DFT results

According to PBEsol, the band of the C-C stretch of CH3 bonded to C (mixed with the rock of CH3 bonded to C; 2 modes per cell) at the reacting site after the step O-H* + Mo(NtBu)2(NMe2)2 → O-Mo(NtBu)2(NMe2)* + HNMe2 on α-cristobalite SiO2(101) with 4.9 single silanols per nm² (1.6 nm² cell) (remark: not checked against measurements; the product may have lower forms) has an infrared band strength per cell for out-of-plane polarisation of 1.3 km/mol.
At the PBEsol level, the band of the symmetric Si-H stretch of SiH2 bonded to Cl and Si (one mode per cell) at the reacting site after the step SiH2Cl2(g) → SiH2Cl* + Cl* (at an adatom and the nearest rest atom (bare Si and bare Si)) on clean Si(111)-2×2 with adatoms (1.5 nm² supercell) (remark: not checked against measurements; the product may have lower forms) shows an infrared band strength per cell for out-of-plane polarisation of 4.6 km/mol.
At the PBEsol level, the band of the wag of NH2 bonded to Si (mixed with the motion of the slab's own bonds; Si-N stretch of NH2 bonded to Si; 6 modes per cell) on β-Si3N4(10-10) functionalized with NH2 at 4.5/nm² and NH at 4.5/nm² (1.3 nm² supercell) (remark: not checked against measurements; less sure, as it couples to atoms that were held; rough, from few k-points) shows an I_IR per cell (in-plane, x + y) of 2500 km/mol.
At the PBEsol level, the band of the Al-O stretch of OH bonded to Al (mixed with the motion of the slab's own bonds; one mode per cell) at the reacting site before the step O-H* + SiMe3(NMe2) → O-SiMe3* + HNMe2 on Al2O3 (amorphous, surface OH: 7.2 nm⁻²) (1.1 nm² supercell) (remark: not checked against measurements; one small patch, and a learned potential made the glass; rough, from few k-points) shows an I_IR per cell (in-plane, x + y) of 49 km/mol.